First-principles data

r2SCAN meta-GGA predicts that Sc2IrPt (space group P4/mmm) has a plasma frequency of 6.49 eV, a rms Fermi velocity of 8.15 ×10⁵ m/s, a resistivity times mean free path of 9.84 ×10⁻¹⁶ Ω m², a lowest plasma frequency of 5.11 eV, a highest plasma frequency of 7.09 eV and a resistivity times mean free path along best axis of 8.26 ×10⁻¹⁶ Ω m².
r2SCAN meta-GGA predicts that orthorhombic V4GaC2 (space group #63) has a plasma frequency of 2.70 eV, a rms Fermi velocity of 2.45 ×10⁵ m/s, a resistivity times mean free path of 17.7 ×10⁻¹⁶ Ω m², a lowest plasma frequency of 1.84 eV, a highest plasma frequency of 3.33 eV and a resistivity times mean free path along best axis of 11.5 ×10⁻¹⁶ Ω m².